First-principles data

We ran vdW-DF-cx on Bi2OSe2 (space group P4/nmm) and found that its magnetic moment is 0.0 μB/atom.
When La3BiTe2 (space group Cmmm) is calculated with r2SCAN+rVV10, the magnetic moment is 0.0 μB/atom.
We ran PBE0 on Na3Sr2TaO6 (space group Fddd) and found that its magnetic moment is 0.0 μB/atom.
When orthorhombic perovskite BaCeO3 (space group Pnma) is calculated with HSE06 hybrid DFT, the magnetic moment is 0.0 μB/atom.
When Fe4Pd5 (space group I4/mmm) is calculated with r2SCAN meta-GGA, the magnetic moment is 1.6 μB/atom.
We ran r2SCAN meta-GGA on BaCaAg3 (space group Cmcm) and found that its magnetic moment is 0.0 μB/atom.
When MgGaAlTe4 (space group I-4) is calculated with r2SCAN meta-GGA, the magnetic moment is 0.0 μB/atom.
We ran r2SCAN meta-GGA on α-TaO(PO4) and found that its magnetic moment is 0.0 μB/atom.
We ran r2SCAN+rVV10 on Ag2HgGeTe2Se2 (space group C2) and found that its magnetic moment is 0.0 μB/atom.
When Y6Mg5Sn (space group Cmmm) is calculated with r2SCAN meta-GGA, the magnetic moment is 0.0 μB/atom.
When BaCdOTe (space group P4/nmm) is calculated with r2SCAN meta-GGA (remark: the magnetic order is undecided), the magnetic moment is 0.0 μB/atom.
When zincblende CaSe is calculated with r2SCAN+rVV10, the magnetic moment is 0.0 μB/atom.
We ran r2SCAN meta-GGA on SrV4S8 (space group R3m) and found that its magnetic moment is 0.5 μB/atom.
When SrLaFeSnO6 (space group Pc) is calculated with r2SCAN+U, the magnetic moment is 0.0 μB/atom.
When KTlSe (space group P21/m) is calculated with HSE06 hybrid DFT, the magnetic moment is 0.0 μB/atom.
We ran r2SCAN meta-GGA on LaAlGe (space group I41md) and found that its magnetic moment is 0.0 μB/atom.